TiNi6Ge6 [P6/mmm] | r²SCAN | formation energy -0.3 eV per atom
Li2ScMnSe4 [P2/m] | PET-OMat-S (machine-learned potential) | formation energy -1.2 eV per atom
TiNi2Al5 [I4/mmm] | PET-OMat-S (machine-learned potential) | formation energy -0.5 eV per atom
CoMn7B4 [Amm2] | PET-OMat-S (machine-learned potential) | formation energy -0.4 eV per atom
PtPd5 [C2/m] | MACE-MPA-0 (machine-learned potential) | formation energy 0.0 eV per atom
V2Si5C7 [R3m] | GGA-PBEsol | formation energy -0.1 eV per atom
MgCd2Zn3S6 [P3m1], ordering with P3m1 symmetry, 21% of pairs unlike | PET-MAD-S 1.6+D3(BJ) (machine-learned potential) | formation energy -1.1 eV per atom
BaNiSi [P213] | PET-OMat-S (machine-learned potential) | formation energy -0.4 eV per atom